Computed values

r²SCAN+rVV10 run on C14 Laves phase BaMg₂ finished: density of states within about 0.4 eV of the Fermi level = 0.769 states/eV per atom
r²SCAN run on cubic CuRh₂O₄, neutral vacancy on the Cu sublattice, 28-atom supercell finished: density of states within about 0.4 eV of the Fermi level = 0.669 states/eV per atom, spin polarisation near the Fermi level = -48.56 %, net spin moment of the cell = 4.99 μB, largest spin moment on one atom = 0.420 μB
HSE12 run on Hf₆TiC₇ in R3̄m, No. 166 finished: density of states within about 0.4 eV of the Fermi level = 0.089 states/eV per atom
r²SCAN+SOC run on NbS2, sheet finished: density of states within about 0.4 eV of the Fermi level = 0.514 states/eV per atom
r²SCAN+SOC run on Pt₃AuSb₈ in R3̄, No. 148, Sn-on-Sb substitution (next to 1 Au, 2 Pt and 1 Sb), 1 of 16 replaced finished: density of states within about 0.4 eV of the Fermi level = 0.238 states/eV per atom
r²SCAN run on GdAgSi in P6̄2m, No. 189 finished: density of states within about 0.4 eV of the Fermi level = 0.198 states/eV per atom, spin polarisation near the Fermi level = 2.83 %, largest spin moment on one atom = 7.092 μB
HSE run on IrRh₂Al₈ in P1, No. 1, neutral N interstitial, 33-atom supercell finished: density of states within about 0.4 eV of the Fermi level = 0.227 states/eV per atom
GGA-PBEsol run on ZrTa2WC4 in I-4m2, neutral Zr vacancy, 32-atom cell finished: density of states within about 0.4 eV of the Fermi level = 0.275 states/eV per atom
SOGGA run on Ti3TaC2 in R-3m, Ge substituting for C (next to 6 Ti), 1 in 8 finished: density of states within about 0.4 eV of the Fermi level = 0.702 states/eV per atom
vdW-DF2 run on perovskite Ti₃AlC, Si-on-C substitution, 1 of 8 replaced finished: density of states within about 0.4 eV of the Fermi level = 0.860 states/eV per atom
GGA-PBEsol run on Ba5In2Sn in Fmmm, As substituting for Sn, 1 in 4 finished: density of states within about 0.4 eV of the Fermi level = 1.033 states/eV per atom
GFN1-xTB (tight binding) run on TaW₃S₄Se₄ in Pmm2, No. 25, Cl-on-Se substitution (next to 3 W), 1 of 8 replaced finished: density of states within about 0.4 eV of the Fermi level = 0.237 states/eV per atom
GGA-PBEsol run on Mg₃AuN in Pm3̄m, No. 221, O-on-N substitution, 1 of 8 replaced finished: density of states within about 0.4 eV of the Fermi level = 0.306 states/eV per atom
DFT-LDA run on Pt₂CuAl₆ in Immm, No. 71, neutral Al antisite on the Cu site, 36-atom supercell (remark: doubtful) finished: density of states within about 0.4 eV of the Fermi level = 0.382 states/eV per atom
optPBE-vdW run on HfTaAl₄ in F4̄3m, No. 216 finished: density of states within about 0.4 eV of the Fermi level = 0.469 states/eV per atom
GGA-PBEsol run on A15 Nb3Al in Pm-3n, Cd substituting for Al, 25% Cd finished: density of states within about 0.4 eV of the Fermi level = 1.198 states/eV per atom
MS1 run on Co₅NiAl₆ in P2/m, No. 10, In-on-Al substitution (site 3 of 3), 1 of 18 replaced finished: density of states within about 0.4 eV of the Fermi level = 0.507 states/eV per atom
optPBE-vdW run on WSnS₂Te₂ in P1, No. 1, Se-on-S substitution (site 1 of 4), 1 of 8 replaced finished: density of states within about 0.4 eV of the Fermi level = 0.410 states/eV per atom
r²SCAN run on Co₇Ni₂Cu in P3m1, No. 156 finished: density of states within about 0.4 eV of the Fermi level = 0.731 states/eV per atom, spin polarisation near the Fermi level = -63.49 %, largest spin moment on one atom = 1.913 μB
HSE run on ordered Mg₀.₆₂₅Zn₀.₃₇₅ in P6₃/mcm, No. 193, Sn-on-Mg substitution (8-fold site), 1 of 20 replaced finished: density of states within about 0.4 eV of the Fermi level = 0.309 states/eV per atom
TM run on TiIr₂Cu in P4/mmm, No. 123 finished: density of states within about 0.4 eV of the Fermi level = 0.733 states/eV per atom
r²SCAN run on ScMnRuSi₂ in I4̄m2, No. 119 finished: density of states within about 0.4 eV of the Fermi level = 0.366 states/eV per atom, spin polarisation near the Fermi level = 14.94 %, shear modulus (Hill average) = 77.19 GPa, Young's modulus (Hill average) = 198.2 GPa, elastic constant C11 = 229.1 GPa, elastic constant C12 = 118.6 GPa
GGA-PBEsol run on ScMo₅ in Cmmm, No. 65, neutral Sc antisite on the Mo site (next to 6 Mo and 2 Sc), 36-atom supercell finished: density of states within about 0.4 eV of the Fermi level = 0.713 states/eV per atom
BEEF-vdW run on LaAuZn₂In in I4̄m2, No. 119, Mg-on-In substitution, 1 of 5 replaced finished: density of states within about 0.4 eV of the Fermi level = 0.683 states/eV per atom